Fe2Ir2Rh2Pt3 [Cm] was studied in TM (remark: not the ground state), where its magnetization M equals 0.7 μB per atom.

Ti2ZrMoSe8 [C2/m] was studied in r2SCAN+rVV10, where its volume equals 23 Å3/atom.

Li2Cu2In8AsP3S8 [Pm] was studied in GGA-PBEsol, where its E_form equals -0.5 eV atom⁻¹.

Within GGA-PBEsol, La8Bi2As3PTe2 [C2/m] is found to have a bulk modulus B of 65 GPa.